Calculated properties

r2SCAN+D3(BJ) run on NbOCl2Br (space group #5), tellurium at the bromine position, 1-in-6 replacement finished: unit-cell parameter a = 12.77 angstrom, unit-cell parameter b = 3.887 angstrom, c = 11.11 angstrom, avg. dopant–NN distance = 2.670 angstrom, volume change per atom = 1.546 %
r²SCAN run on CaPd4In2 (space group #136) finished: unit-cell parameter a = 7.925 angstrom, c = 4.312 angstrom, volumetric mass density = 8.527 g cm⁻³, average nearest-neighbor distance ⟨d_NN⟩ = 2.747 angstrom, shortest interatomic distance = 2.679 angstrom
r²SCAN run on La2O (space group #123), carbon at the oxygen position, 1-in-8 replacement finished: unit-cell parameter a = 3.727 angstrom, c = 5.090 angstrom, average distance from the impurity site to the 6 nearest atoms = 2.620 angstrom, volume change per atom = 2.077 %
r²SCAN run on TiSi3O8 (space group #143) finished: unit-cell parameter a = 5.196 angstrom, c = 8.887 angstrom
r²SCAN run on Au6AgSn5 (space group #6), magnesium at the silver position, 1-in-4 replacement finished: unit-cell parameter a = 4.212 angstrom, unit-cell parameter b = 5.660 angstrom, c = 11.45 angstrom, average distance from the impurity site to the 6 nearest atoms = 2.806 angstrom, volume change per atom = 0.124 %
r²SCAN run on zinc-blende HgSe (space group F-43m), W substituting for Hg, 1 in 16 finished: unit-cell parameter a = 6.199 angstrom, average distance from the impurity site to the 4 nearest atoms = 2.412 angstrom, volume change per atom = 0.754 %
r²SCAN run on Nb2Pd4InGa (space group #47) finished: unit-cell parameter a = 2.917 angstrom, unit-cell parameter b = 5.859 angstrom, c = 7.504 angstrom
r²SCAN run on CdHg3ZnSe5 (space group #44) finished: unit-cell parameter a = 4.273 angstrom, unit-cell parameter b = 4.273 angstrom, c = 30.58 angstrom